Computed values

a Ga vacancy near the interface of Al2O3 on Ga-terminated GaAs(001), 3.2 Å into the GaAs from interface 1, the upper cation-terminated (001) face of GaAs against Al2O3, at a site bonded to 4 As | hybrid DFT (HSE06) (remark: one site in one model; shallow levels aren't counted; includes a wider rearrangement of the stack; the defect moves or rebonds away from this site) | q(E_F = E_VBM), GaAs 3 e | charge state with the lowest formation energy for E_F at the CBM of GaAs -3 e
interstitial H in the near-interface region of the HfO2/Ga-terminated GaAs(001) system, 0.1 Å into the GaAs from interface 2, the lower cation-terminated (001) face of GaAs against HfO2, bonded to 1 O at charge +1, bonded to 1 Ga + 1 Hf at charge -1 | hybrid DFT (HSE06) (remark: one site in one model; shallow levels aren't counted) | q(E_F = E_VBM), GaAs 1 e | charge state with the lowest formation energy for E_F at the CBM of GaAs -1 e